First-principles data

PbSiC2 (space group R3m), neutral lithium interstitial defect, -1% biaxial strain in the (0001) plane of the ordered structure, 28-atom supercell, referenced to the pure elements
functional: PET-OMAD-S (machine-learned potential)
E_form: -0.10 eV

TiVGe2Si2 (space group F222), neutral germanium on the titanium site, vs. pure elements, 36 atoms/cell
functional: r2SCAN
E_form: 5.30 eV